* cubic CoPd (Pm-3m, #221): PBEsol ρ_calc 10.65 g cm⁻³, mean nearest-neighbour (NN) spacing 2.558 Å, unit-cell parameter a 2.954 Å, average distance from the Pd site to its 8 nearest neighbors 2.558 Å